First-principles data

With HISS, we obtain for Pt on Si's site near the interface of SiO2 on Si0.75Ge0.25(001) strained to Si (located in Si0.75Ge0.25, interface 1 at a distance of 3.4 Å) (remark: one site in one model; shallow levels aren't counted) a charge state with minimum formation energy at the Si0.75Ge0.25 VBM of 0.00 e and a q(EF = E_CBM), Si0.75Ge0.25 of -1 e.